NiPV (#62) by LDA => net magnetization 0.00 μ_B/atom
ordered W₀.₈₁₂₅Mo₀.₁₈₇₅ (#38) by r²SCAN => modulus of rigidity (G) 155 GPa, tensile modulus 398 GPa
Fe₄P₂Y (#136) by r²SCAN => formation energy from the elements -0.65 eV atom⁻¹
(1 0 0) BaLa₂Te₄ surface (#122) by the study of adsorption in HSE06+D4 (starting from r2SCAN+rVV10's structures) (remark: at this coverage) => energy change on hydrogen adsorption using the HSE06 hybrid functional with Grimme's D4 dispersion 0.93 eV
(112̄2) BLuNi₄ surface (#191), without spin polarization by r²SCAN => γ_surf 2.23 J/m^2
TmAl2 (Fd-3m) by r²SCAN => formation energy from the elements -0.57 eV atom⁻¹
(213̄2) Al₂MoTi₃ surface (#164) by r²SCAN => γ_surf 2.47 J/m^2
Fe14AlGe (Cmmm) by r²SCAN => mean atomic volume 11.9 Å³ per atom